Simulation summary

compound, space group, case, theory, remark, electron affinity [eV]
Sc2As2STe5, -, nanosheet, revTPSS, doubtful, 4.56
monoclinic Bi2AgS3F(010) surface, "P21/m, No. 11", 9.8 Å thick layer, r2SCAN+D4, -, 3.58
triclinic ZrS2I2, "P-1, No. 2", "nanosheet, thickness of 2 layers", LDA, -, 4.83
monoclinic strontium metavanadate(001) surface, "C2/c, No. 15", 11.2 Å thick layer, r2SCAN, -, 3.83
cubic barium silicofluoride(110) surface, "Fm-3m, No. 225", 15.1 Å thick layer, r2SCAN+D4, -, 1.68
ZrS2Br2, -, "Cl substituting for Br in a sheet, 6.25% Cl", HISS, doubtful: the result may have an error that comes from the set-up or the analysis, 4.26
cubic cesium scandium silver fluoride Cs2ScAgF6(110) surface, "Fm-3m, No. 225", 12.6 Å thick layer, HSE06, -, 2.69
orthorhombic germanium diarsenide, "Pbam, No. 55", "nanosheet, thickness 1 layer", rVV10, -, 4.14
trigonal PbMnTeO6(11-20) surface, "P312, No. 149", 10.2 Å thick layer, r2SCAN, not the ground state, 5.24
InSbSnS, R3m, "(11-20) surface, 9.5 Å film", PBEsol, -, 3.94
orthorhombic vanadium gold sulfide V2AuS4(110) surface, "Imm2, No. 44", 12.3 Å thick layer, HSE06, -, 4.56
trigonal cesium lithium tin chloride CsLiSnCl6(11-20) surface, "P312, No. 149", 9.8 Å thick layer, r2SCAN, -, 4.84
tetragonal calcium bismuth fluoride CaBi2F8(100) surface, "I4/mmm, No. 139", 8.4 Å thick layer, r2SCAN+SOC, -, 3.95
rhombohedral manganese platinum oxide MnPt3O8, "R-3m, No. 166", "nanosheet, thickness 1 layer", rVV10, not the ground state, 6.37
rhombohedral ordered Ba0.5Sr0.5Te(11-20) surface, "R-3m, No. 166", 9.6 Å thick layer, HSE03, -, 2.30
monoclinic zirconium tin sulfide ZrSnS4, "P21/m, No. 11", "nanosheet, thickness of 2 layers", LDA, -, 5.67